Simulation summary

[GGA-PBEsol] BC₁₅, freestanding sheet, dopants far apart: lattice constant a = 9.928 Å, height between the outermost atoms = 0.000 Å, shortest distance between the two B atoms = 3.812 Å